Computed values

Within HISS, Sn<sub>2</sub>Ga<sub>2</sub>Co<sub>3</sub> (space group C2/m, #12) is found to have a net spin moment of 0.5 μB per atom. Within PBEsol, the (101) surface of Ca2ScPd3 (space group P4/mmm) (9.6 Å film) is found to have a mean density of states in a window of roughly ±0.2 eV centred on E<sub>F</sub> of 0.611 states/eV per atom. triclinic WCuO<sub>4</sub> was studied in HSE06 (remark: not the ground state), where its net spin moment equals 0.2 μB per atom. Within r²SCAN+D3(BJ), the SnCa<sub>2</sub>S<sub>4</sub> (100) surface (space group Pbam, #55) (17.6 Å thin film) is found to have an E<sub>vac</sub> − E<sub>CBM</sub> of 4.9 eV. Neutral Te on the Zr site in NbZr<sub>2</sub>HfTe<sub>8</sub> (space group P-1, #2) (cell size N<sub>atoms</sub> = 24) was studied in r2SCAN, where its mean density of states in a window of roughly ±0.4 eV centred on E<sub>F</sub> equals 0.377 states/eV per atom. Within r2SCAN, the Ni<sub>2</sub>Co (001) surface (space group Immm, #71) (14.7 Å thin film) is found to have a WF of 4.5 eV. Within HSE06, the TlSe-type In<sub>0.5</sub>Ga<sub>0.5</sub>Te (100) surface (space group I4/mcm, #140) (8.3 Å thin film) is found to have an ionization energy of 5.5 eV. AgNi<sub>8</sub>Y<sub>3</sub> (space group Cm, #8) was studied in HSEsol, where its mean density of states in a window of roughly ±0.4 eV centred on E<sub>F</sub> equals 0.520 states/eV per atom. the NbHf<sub>2</sub>CN<sub>2</sub> (110) surface (space group I4mm, #107) (6.7 Å thin film) was studied in rMS-RPBEl, where its WF equals 2.5 eV. Li2CdTl (space group F-43m) was studied in MACE-MPA-0 (machine-learned potential), where its cell volume per atom equals 20 A^3/atom. Within r2SCAN, a vanadium-on-Zr substitution in a sheet of ZrS<sub>2</sub> (doped with 11.1% vanadium) (remark: doubtful: the run may have ended in a false, metastable or unconverged electronic or spin state) is found to have a computed largest eigenvalue gap in the neighborhood of the Fermi level of 0.393 eV and a computed HOMO-LUMO gap of 0.000 eV. the PdBaP (11-20) surface (space group P-6m2, #187) (10.4 Å thin film) was studied in sX-LDA, where its mean density of states in a window of roughly ±0.2 eV centred on E<sub>F</sub> equals 0.435 states/eV per atom. Within r2SCAN, a Ni-on-Ge substitution in Hf<sub>5</sub>Ge<sub>3</sub> (space group P6<sub>3</sub>/mcm, #193) (sublattice concentration 1/12) (remark: doubtful) is found to have a substitution energy of 1.3 eV. Cu<sub>2</sub>Fe<sub>4</sub>Sc<sub>5</sub>Zr (space group I4/mmm, #139) was studied in SevenNet-0 (machine-learned potential), where its cell volume per atom equals 16 A^3/atom. Within HSE06, a (001)-oriented surface of Hägg carbide (Fe<sub>5</sub>C<sub>2</sub>) (12.2 Å thin film) is found to have a mean density of states in a window of roughly ±0.2 eV centred on E<sub>F</sub> of 0.243 states/eV per atom, a spin polarization ratio near the Fermi energy of -29.71 % and a largest on-site spin moment of 3.016 μB. Within PBEsol, a B-on-C substitution (site 2 of 3) in Zr<sub>7</sub>C<sub>3</sub>N<sub>4</sub> (space group Cm, #8) (sublattice concentration 1/9) is found to have a substitution energy of 1.1 eV. Within PBEsol, ordered Mg<sub>0.4</sub>Hg<sub>0.2</sub>Zn<sub>0.4</sub>Se (space group R3m, #160) is found to have an average electron effective mass of 0.09 m_e. the AlAu (100) surface (space group I4/mcm, #140) (13.1 Å thin film) was studied in HSE06 (remark: doubtful: it includes the strain energy of another functional's geometry), where its surface energy σ equals 0.6 J/m². Within r2SCAN, a neutral Mg vacancy defect in Zn<sub>2</sub>Au<sub>4</sub>LaMg (space group R-3m, #166) (cell size N<sub>atoms</sub> = 32) is found to have an average outward relaxation of the first-neighbor shell around the defect of -0.142 angstrom and a greatest distance moved by any host atom of 0.277 angstrom. the TiSr<sub>2</sub>O<sub>3</sub>F<sub>2</sub> (100) surface (space group P4/nmm, #129) (5.6 Å thin film) was studied in HSE06, where its computed direct band gap equals 4.755 eV. Within PET-MAD-S 1.6+D3(BJ) (machine-learned potential), ReSTe (space group P-1, #2) is found to have a G<sub>Hill</sub> of 26.40 GPa, a modulus of elasticity (Hill average) of 67.02 GPa and a Poisson's ratio (Voigt–Reuss–Hill average) of 0.270. When Sn2Nb (Fddd) is measured, the density is 8.08 g/cm³. Within r2SCAN, Sn<sub>2</sub>Nb (space group I4/mcm, #140) is found to have a length of lattice vector a of 6.949 angstrom, a cell length c of 5.583 angstrom, a mass density of 8.138 g/cm3, a mean NN distance of 2.903 angstrom and a mean interatomic distance between niobium and its 10 nearest neighbouring atoms of 2.925 angstrom. Within MACE-MPA-0 (machine-learned potential), the NiTi<sub>2</sub> (100) surface (space group I4/mmm, #139) (13.4 Å thin film) is found to have a surface energy σ of 2.2 J/m². Within LDA, the Ni<sub>3</sub>P (001) surface (space group Cmcm, #63) (6.6 Å thin film) is found to have a WF of 4.3 eV.